DFT results

Crystal & Symmetry & System & Method & Remark & Result \\
\hline
Ta7Mo & R-3m & +2.4% uniaxial strain along [1-100] & DFT-PBEsol & - & density of states within about 0.2 eV of the Fermi level 1.165 states/eV per atom; energy relative to the unstrained cell 5.611 meV/atom; uniaxial stress, positive in tension 4.401 GPa \\
monoclinic Pb2TeSe6 & C2/m & - & DFT (LDA) & - & computed band gap 0.00 eV \\
monoclinic ordered NbSe0.75S1.25 & Cm & Cm-ordered, unlike-pair fraction 58% & DFT (LDA) & - & computed band gap 0.00 eV \\
CuGa2AlO5 & P3m1 & - & r2SCAN+rVV10 & - & volume 10.3 Å³ per atom \\
rhombohedral Rb2K2CdBi2 intermetallic & R-3m & biaxially strained by -1% in the (10-10) plane & DFT-PBEsol & doubtful & hole mass (harmonic mean over directions) 1.134 m_e \\
trigonal Re2WS4Te2 & P3m1 & - & DFT (LDA) & doubtful: it includes the strain energy of another functional's geometry & formation energy -0.28 eV per atom \\
orthorhombic cobalt germanide (Co5Ge3) & Cmmm & biaxially strained by -1.2% in the (010) plane & DFT-PBEsol & - & computed band gap 0.00 eV \\
rhombohedral copper molybdenum chloride (Cu2MoCl6) & R3 & - & vdW-DF2 & - & density of states within about 0.2 eV of the Fermi level 0.522 states/eV per atom; spin polarisation near the Fermi level 100 %; largest spin moment on one atom 1.793 μB \\
orthorhombic Si2CSn & Pmm2 & - & DFT-r2SCAN & - & formation energy 0.88 eV per atom \\
monoclinic ordered As2Te1.5S1.5 & Cm & - & r2SCAN+D3(BJ) & - & computed band gap 0.79 eV \\
monoclinic C7H5Sb & Pc & - & HSE06+D3 & - & computed smallest direct gap 2.842 eV \\
Zr2Fe2GeSb & I-42d & - & DFT-r2SCAN & - & net magnetic moment 0.50 μB per atom \\
tetragonal tin oxide (Sn2O) & P42/mnm & - & DFT-r2SCAN & - & computed band gap 0.00 eV \\
Ba2CoAuN2 & Pmmm & on the lattice of Ba2CoCuN2 & AM05 & - & net magnetic moment 0.00 μB per atom \\
tetragonal V5MnFe4 intermetallic & P4/mmm & biaxially strained by -1.5% in the (001) plane & DFT-PBEsol & - & strain normal to the (001) plane 1.963 % \\
SrCaSe4 & P4/nbm & - & evGW0@PBEsol & - & onset of strong absorption (10 per μm) 3.460 eV; reflectance at 589 nm 19.48 %; refractive index at 589 nm 2.580; extinction coefficient at 589 nm 0.000; refractive index at 193 nm 2.368; extinction coefficient at 193 nm 1.556 \\
cubic Sc2IrCu intermetallic & Fm-3m & - & vdW-DF3-opt1 & - & elastic constant C44 63.85 GPa; Poisson's ratio (Hill average) 0.343; longitudinal speed of sound in a polycrystal 4.812 km/s; transverse speed of sound in a polycrystal 2.350 km/s; elastic Debye temperature 309.6 K \\
LiLa2TaO6 & P21/c & - & TASK & - & computed band gap 5.13 eV \\
tetragonal WNi8 intermetallic & I4/mmm & - & WC & - & density of states within about 0.2 eV of the Fermi level 1.215 states/eV per atom \\
WTiS4 & P-6m2 & - & r2SCAN+D3(BJ) & - & volume 18.5 Å³ per atom \\
orthorhombic hafnium cobalt silicide (HfCoSi) & Pnma & biaxially strained by -2% in the (010) plane & MACE-MPA-0 (machine-learned potential) & - & energy relative to the unstrained cell 9.714 meV/atom; mean in-plane stress, positive in tension -5.562 GPa \\
MoW5Ir4Ni2 & Cm & +2.4% biaxial strain in the (001) plane & DFT-HSE06 & - & computed band gap 0.00 eV \\
trigonal Cr4Zn2CAs & P-3m1 & - & DFT-PBEsol & - & lowest optical phonon at the zone centre (negative if imaginary) 74.00 cm⁻¹ \\
Sc3TlO & Pm-3m & - & MACE-MPA-0 (machine-learned potential) & - & formation energy -1.46 eV per atom \\